compound, system, functional, remark, result
free-standing monolayer 1H-MoS2 with one S vacancy in the upper face, laterally periodic 80-atom layer, HSE06+rVV10 on r2SCAN+rVV10 geometries, -, highest filled level relative to the vacuum (upper face) -6.37 eV; lowest empty level relative to the vacuum (upper face) -4.65 eV
"one Ni atom on a perfect, vacancy-free 1H-MoS2 ML sheet (freestanding)", "as adsorbed, periodic sheet model with 81 atoms", HSE06+rVV10 on r2SCAN+rVV10 geometries, -, highest filled level relative to the vacuum (on the atom's side) -6.14 eV; lowest empty level relative to the vacuum (on the atom's side) -4.12 eV
single Fe atom on freestanding 1H-WS2 monolayer with two adjacent S column vacancies (four S atoms missing), "as adsorbed, periodic sheet model with 77 atoms", HSE06+rVV10 on r2SCAN+rVV10 geometries, -, highest filled level relative to the vacuum (on the atom's side) -5.53 eV; lowest empty level relative to the vacuum (on the atom's side) -4.60 eV
"free-standing monolayer h-BN with a single B vacancy, at 2% biaxial tension", laterally periodic 71-atom layer, HSE06+rVV10 on r2SCAN+rVV10 geometries, -, highest filled level relative to the vacuum -6.67 eV; lowest empty level relative to the vacuum -4.45 eV
single Co atom on suspended single-layer GaS with one V_S in the top face, "deposited from above, final relaxed position, 63 atoms in the periodic sheet", r2SCAN+rVV10, -, highest filled level relative to the vacuum (on the atom's side) -5.67 eV; lowest empty level relative to the vacuum (on the atom's side) -4.15 eV
"1H-MoTe2 monolayer, free-standing, with one top-side Te point vacancy and one Mg atom", "deposited from above, final relaxed position, 62 atoms in the periodic sheet", r2SCAN+rVV10, -, highest filled level relative to the vacuum (on the atom's side) -4.82 eV; lowest empty level relative to the vacuum (on the atom's side) -3.95 eV
"1H-WS2 monolayer, free-standing, with one top-side S point vacancy and one Al atom", "deposited from above, final relaxed position, 80 atoms in the periodic sheet", r2SCAN+rVV10, -, highest filled level relative to the vacuum (on the atom's side) -5.55 eV; lowest empty level relative to the vacuum (on the atom's side) -4.74 eV
single Pt atom on freestanding 1H-WSe2 monolayer with two adjacent Se column vacancies (four Se atoms missing), "as adsorbed, periodic sheet model with 77 atoms", HSE06+rVV10 on r2SCAN+rVV10 geometries, -, highest filled level relative to the vacuum (on the atom's side) -5.49 eV; lowest empty level relative to the vacuum (on the atom's side) -4.33 eV
"1H-MoS2 monolayer, free-standing, with one top-side S point vacancy and one Pb atom", "deposited from above, final relaxed position, 80 atoms in the periodic sheet", r2SCAN+rVV10, -, highest filled level relative to the vacuum (on the atom's side) -5.46 eV; lowest empty level relative to the vacuum (on the atom's side) -4.81 eV
isolated Zn atom on substrate-free 1T-HfS2 single layer with a cross-layer S vacancy pair on nearest-neighbour top and bottom sites, "as adsorbed, periodic sheet model with 46 atoms", r2SCAN+rVV10, the spin state depends on the k-mesh, highest filled level relative to the vacuum (on the atom's side) -4.94 eV; lowest empty level relative to the vacuum (on the atom's side) -4.82 eV
one chromium atom on a suspended hexagonal BN single layer containing a double vacancy, "as adsorbed, periodic sheet model with 70 atoms", HSE06+rVV10 on r2SCAN+rVV10 geometries, -, highest filled level relative to the vacuum (on the atom's side) -5.00 eV; lowest empty level relative to the vacuum (on the atom's side) -2.48 eV
single W adatom on a free-standing pristine 1T-HfSe2 monolayer, "as adsorbed, periodic sheet model with 48 atoms", r2SCAN+rVV10, -, highest filled level relative to the vacuum (on the atom's side) -5.51 eV; lowest empty level relative to the vacuum (on the atom's side) -4.56 eV
single Pt atom on freestanding 1H-MoSe2 monolayer with an Se divacancy formed by removing the top and bottom Se atoms of one column, "as adsorbed, periodic sheet model with 79 atoms", r2SCAN+rVV10, -, highest filled level relative to the vacuum (on the atom's side) -5.50 eV; lowest empty level relative to the vacuum (on the atom's side) -4.29 eV
single Au adatom on free-standing monolayer h-BN with a six-atom ring vacancy, "as adsorbed, periodic sheet model with 66 atoms", HSE06+rVV10 on r2SCAN+rVV10 geometries, -, highest filled level relative to the vacuum (on the atom's side) -4.33 eV; lowest empty level relative to the vacuum (on the atom's side) -2.91 eV
single Cr atom on freestanding 1H-MoS2 monolayer with an S divacancy formed by removing the top and bottom S atoms of one column, "as adsorbed, periodic sheet model with 79 atoms", HSE06+rVV10 on r2SCAN+rVV10 geometries, -, highest filled level relative to the vacuum (on the atom's side) -5.59 eV; lowest empty level relative to the vacuum (on the atom's side) -4.39 eV
"1T-PtSe2 monolayer, free-standing, with one top-side Se point vacancy and one Mg atom", "deposited from above, final relaxed position, 47 atoms in the periodic sheet", r2SCAN+rVV10, -, highest filled level relative to the vacuum (on the atom's side) -5.28 eV; lowest empty level relative to the vacuum (on the atom's side) -4.71 eV